Computed values

Q: What does r2SCAN give for the (101) surface of CaZn2In (space group Pmma) (ending in half a plane of Zn over Ca)?
A: The displacement of surface zinc atoms away from the middle of the slab is -0.21 Å.

Task: estimate the r2SCAN result for a (101)-oriented surface of marcasite-type ruthenium diphosphide (top layer P, then Ru).
Answer: tensile surface stress τ averaged over in-plane directions 0.6 N/m